Simulation summary

CoSi₂(111) without adsorbates, its outer trilayer consisting of one Co plane between two Si planes, surface Co atom (bonded to 7 Si, and to N of the adsorbate; 0.6 Å below the adsorbate-free surface's top heavy atom) beside intact adsorbed N2O, coverage = 0.91/nm2 / r²SCAN on r²SCAN+rVV10 geometries (remark: at best metastable, as a reacted form is lower) / ground-state Bader charge of Co -0.82 e / Bader charge of Co with the core hole (hole charge included) -0.60 e